Task: estimate the r²SCAN+rVV10 result for polar orthorhombic ZrO2 (space group Pca2_1) with 6.25% of the cations replaced by Al and 3.12% by W (zero stress, one Zr29Al2WO64 SQS supercell, coherent switching, oxygen moving across the cation planes, Pbcm pathway) (remark: this method missed its lab check; real films switch at far lower fields).
Answer: intrinsic coercive field for forward switching, from the steepest slope of the energy path 12.3 MV/cm and intrinsic coercive field for backward switching, from the steepest slope of the energy path 12.7 MV/cm

Task: estimate the DD-r²SCAN result for O on C's site next to interstitial H in 4H-SiC [P63mc] (on the quasi-cubic site of C, net spin 0 μB at charge +1 and 1 μB at charge 0, in a metastable form at charge +1) (remark: the carrier changes its orbital on the way; from an extrapolated curve; such barriers missed their lab check, and real ones can be far lower).
Answer: classical barrier for electron capture at charge state +1 (configuration-coordinate diagram) 0.00 eV

Q: What does RPBE//rev-vdW-DF2 give for Si3H8* dissociation into SiH3SiHSiH3* and H* on Si-terminated CoSi2(111) with 9.0 preadsorbed Cl atoms per nm² (supercell area of 1.12 nm²) (remark: the surface itself rearranges; the layer rearranges into a higher form than its reference, and a lower one may exist; may include a further rebuilding of the surface)?
A: The reverse barrier height, Eb,rev, from products at infinite separation on the surface is 0.83 eV and the saddle-point energy with respect to the gaseous reactant is 3.69 eV.

Task: estimate the r²SCAN+rVV10 result for an aluminum adatom on rhodium (111) (remark: this method missed its lab check on barriers; the slab's magnetism may be an artefact).
Answer: activation energy for adatom hopping along the easiest direction 0.212 eV

Q: What does r²SCAN on r²SCAN+rVV10 geometries give for a Si atom (in Cl4Si2; bonded to Cl and Si, and to 2 O of the surface) of reacted Si2Cl6 (split into Cl4Si2 (on O) and 2 × Cl (on Hf)) on hydroxylated monoclinic HfO2(-111), with 2.3 terminal OH, 2.3 bridging OH and 2.3 H2O per nm² (coverage 0.76 per nm²) (remark: other products may be lower)?
A: The net Bader charge of the silicon atom in the ground state is 2.42 e, the QTAIM charge of Si in the presence of the core hole, including the hole's charge is 1.80 e and the screening electrons gained by the adsorbate with the core hole (Bader count, which overstates charge transfer) is 0.42.

Task: estimate the r²SCAN ΔSCF on r²SCAN+rVV10 geometries result for a surface O atom (bonded to H and Ti, and to Zr of the adsorbate; donating an H bond to O; 0.1 Å below the adsorbate-free surface's top heavy atom) beside reacted Zr(NMe2)4 (turned into C8H26N4Zr (with H2 from the slab, on O)) on OH-terminated anatase TiO2(001) (4.7 terminal OH nm⁻²) (adsorbed at an areal density of 0.78/nm²) (remark: its lab check passed, but had no case like this; the real surface's full reconstruction is left out; other products may be lower).
Answer: O 1s BE (vs. E_vac of the adsorbate-free surface, one-point calibration to experiment) 536.98 eV, XPS chemical shift of O 1s from the substrate component 1.33 eV, initial-state contribution to the substrate-referenced oxygen 1s binding-energy shift 0.28 eV and screening component of the substrate-referenced oxygen 1s binding-energy shift 1.05 eV

Q: What does rev-vdW-DF2 give for the reaction Ni(Me-amd)* → Ni* + Me-amd* on Al-terminated NiAl(100) (Me-amd: N,N'-dimethylacetamidinate) (remark: this method puts whole depositions too far uphill)?
A: The reaction energy with each species adsorbed separately is -0.22 eV.

Q: What does PBEsol ΔSCF on HSE06 geometries give for an O atom (bonded to 1 Si at 1.67 Å and 2 Al at 1.76 to 1.79 Å; 3.1 Å from the defect's centre; 2.3 Å into the amorphous Al2SiO5 from the interface at the Ga face (0001) of GaN) at a Ga dangling bond (backed by three N) with added Cl (charge 0; 0.1 Å into the GaN from the interface at the Ga face (0001) of GaN) in a stack of Al2SiO5 layer on the (0001) surface of GaN (remark: atoms' shifts narrowly missed their lab check; one small model of the interface; includes a wider rearrangement of the stack)?
A: The O 1s core-electron binding energy shift (ΔCEBE), zeroed at the interior average of the amorphous Al2SiO5 film without the defect is 0.53 eV, the O 1s ΔBE (initial-state part, ref. mean BE inside a-Al2SiO5 without the defect) is 0.46 eV and the final-state term in ΔEB(O 1s), taking the interior mean of the defect-free amorphous Al2SiO5 as zero is 0.07 eV.